DFT results

Q: What does HSE06 ΔSCF on r2SCAN+rVV10 geometries give for a surface Ga atom (bonded to 3 N, and to C of the adsorbate; 0.2 Å above the adsorbate-free surface's top heavy atom) beside reacted Pt(MeCp)Me3 (split into C8H13Pt (on Ga and N) and CH3 (on Ga)) on pristine GaN (10-10) facet (adsorbed at a surface density of 1.01 × 10¹⁴ per cm²) (remark: its lab check passed, but had no case like this; its calibration, in a metal, may not carry over; other products may be lower)?
A: The Ga 2p3/2 core-level binding energy (CLBE, from the surface's pre-adsorption vacuum level, aligned to one measured peak) is 1121.46 eV.

Q: What does PBEsol ΔSCF on r2SCAN+rVV10 geometries give for a surface Ga atom (bonded to 5 O, and to Cl of the adsorbate; 1.7 Å below the adsorbate-free surface's top heavy atom) beside reacted HCl (split into Cl (on Ga) and H (on O)) on OH-terminated β-Ga$_{2}$O$_{3}$(010) with 5.8 terminal and 5.8 bridging hydroxyls per nm² (adsorbed at a surface density of 0.73 × 10¹⁴ per cm²) (remark: its lab check passed, but had no case like this; its calibration, in a metal, may not carry over; other products may be lower)?
A: The Ga 2p3/2 core-level binding energy (CLBE, from the surface's pre-adsorption vacuum level, aligned to one measured peak) is 1122.24 eV.